Calculated properties

Ge2Bi2Se5 [P-3m1, no. 164], atomically thin sheet, 2-layer slab; HSE; conduction band minimum below the vacuum level: 4.8 eV
La2Cu2P3 (lanthanum copper phosphide) [P-1, no. 2], carbon-on-phosphorus substitution (8-fold site), on 1 of 12 sublattice sites; PET-OMAD-S (machine-learned potential); substitutional energy: 2.9 eV
Mg2PbS3 (magnesium lead sulfide), film, in (11-20) orientation,, ca. 8 Å thick, in the ordered crystal's own setting; r²SCAN; conduction band minimum below the vacuum level: 3.1 eV
InSn2Sb [I-42d], (110) surface, 4.6 Å film; HSE; conduction band minimum below the vacuum level: 4.1 eV
beta-TaBiO4, carbon-on-oxygen substitution (site 2 of 8), C doping level: 3.12%; HSE; lattice parameter a: 5.612 Å; b-axis lattice constant: 7.817 Å; c-axis length: 7.794 Å; average bond length at the dopant site (2 nearest neighbors): 2.232 Å; atomic volume change ΔΩ/Ω_0: 1.404 %
Au7Ag5 intermetallic [C2/m, no. 12], indium-on-silver substitution (next to 5 Ag and 7 Au), on 1 of 15 sublattice sites; PET-MAD-S 1.6 (machine-learned potential); substitutional energy: -0.3 eV
NiIn5 [I4/mcm], neutral Ni vacancy, 24-atom cell; GGA-PBEsol; density of states N(E) averaged over approximately E_F ± 0.4 eV: 0.382 states/eV per atom
Sc2Se (scandium selenide) [I4/mmm, no. 139]; vdW-DF-cx; density of states N(E) averaged over approximately E_F ± 0.4 eV: 0.838 states/eV per atom
MnCoZn2 intermetallic [P4mm, no. 99], neutral vacancy on the cobalt sublattice, 32-atom host supercell; GGA-PBEsol; spin polarisation near the Fermi level: -16.04 %
NbTi2SnS8 (niobium titanium tin sulfide) [C2, no. 5], indium-on-titanium substitution (site 1 of 2), on 1 of 8 sublattice sites; HSEsol; density of states N(E) averaged over approximately E_F ± 0.4 eV: 0.184 states/eV per atom
Rh3Sn intermetallic [Pm-3m, no. 221], (111) surface plane, 11.3 Å thick; PET-OMAD-S (machine-learned potential); surface energy: 1.6 J/m^2
GaRbSbH [P3m1, no. 156], tellurium-on-antimony substitution, on 1 of 9 sublattice sites; r2SCAN+D3(BJ); calculated max. energy gap near E_F: 0.885 eV; calculated energy separation between the highest filled and lowest empty states: 0.000 eV
BiCu2LaO2Se2 [P4mm, no. 99]; B1WC; calculated max. energy gap near E_F: 1.032 eV; calculated energy separation between the highest filled and lowest empty states: 1.032 eV
WMn4Al intermetallic [F-43m, no. 216], iron-on-manganese substitution, on 1 of 16 sublattice sites; GGA-PBEsol (remark: doubtful); total magnetic moment per cell: 6.463 μB
HfNiSi2 [P4/nmm], Ag substituting for Ni, 1 in 8; r2SCAN+rVV10 (remark: doubtful: it includes the strain energy of another functional's geometry); substitutional energy: 2.2 eV
CdSiP2 chalcopyrite; r²SCAN; ε(0): 12
SrMg2N2 [P4mm], Cu substituting for Mg, 12.5% Cu; GGA-PBEsol; total magnetic moment per cell: 0.999 μB; max. atomic spin moment m_s: 0.224 μB
monoclinic AlNbO4 [C2/m], Zr substituting for Al, 1 in 6; r²SCAN; total magnetic moment per cell: 1 μB
CoTeO3(001) [Pnma, no. 62], 10.5 Å thick; r²SCAN (remark: not the ground state; doubtful: the result may have an error that comes from the set-up or the analysis); max. atomic spin moment m_s: 2.577 μB
Zr6IrSn2 [P-62m], Sb substituting for Sn, 1 in 6; r²SCAN; lattice parameter a: 7.989 Å; c-axis length: 3.581 Å; average bond length at the dopant site (9 nearest neighbors): 3.013 Å; atomic volume change ΔΩ/Ω_0: -0.096 %
PdGaAl [I4mm], (100) surface, 5.0 Å film; HSE (remark: doubtful: it includes the strain energy of another functional's geometry); surface energy: 1.2 J/m^2
In8TeS2Se5 [P3m1, no. 156], neutral vacancy on the indium sublattice (site 7 of 8), 48-site supercell, all Δμ = 0 relative to the elemental phases; HSE06+D3(BJ) (remark: doubtful: it includes the strain energy of another functional's geometry); formation enthalpy: 3.6 eV
Hg3STe2(010) [Imm2, no. 44], 13.4 Å thick; r²SCAN; surface energy: 0.1 J/m^2
TaMo [C2/m]; HISS+SOC; density of states N(E) averaged over approximately E_F ± 0.2 eV: 0.514 states/eV per atom